Al6OZr10 [P-31m], neutral Al vacancy (VAl), 34-atom supercell, referenced to the pure elements; GGA-PBE; formation energy: 2.2 eV
F3FeK [I4/mcm], neutral K vacancy (VK), 30-atom supercell, referenced to the pure elements; GGA-PBEsol; formation energy: 1.9 eV
Hf2O5Rb2 [P4/mmm], neutral O vacancy (VO) (6-fold site), 36-atom supercell, referenced to the pure elements; GGA-PBE; formation energy: 6.3 eV
ordered InP0.5As0.5 [R3m], neutral As vacancy (VAs) (site 2 of 2), 32-atom supercell, referenced to the pure elements; PET-OMat-S (machine-learned potential); formation energy: 2.1 eV
2H-WSe2 [P63/mmc], neutral W vacancy, under +0.8% of biaxial strain in the (0001) plane, 24-atom cell, Se-rich; GGA-PBE (remark: doubtful: it includes the strain energy of another functional's geometry); formation energy: 3.0 eV
GaP3Sr3 [Cmce], neutral Sr vacancy (VSr) (8-fold site), 28-atom supercell, referenced to the pure elements; GGA-PBEsol; formation energy: 4.4 eV
ordered GaAs0.8Sb0.2 [Cm], neutral antisite Ga on the As sublattice (GaAs) (site 2 of 4), 30-atom supercell, referenced to the pure elements; r2SCAN meta-GGA (remark: doubtful); formation energy: 2.0 eV
A15 SiV3 [Pm-3n], neutral antisite Si on the vanadium sublattice (Si(V)), 32-atom simulation cell, V-rich chemical potentials; r²SCAN+rVV10 (remark: doubtful: it includes the strain energy of another functional's geometry); formation energy: 1.9 eV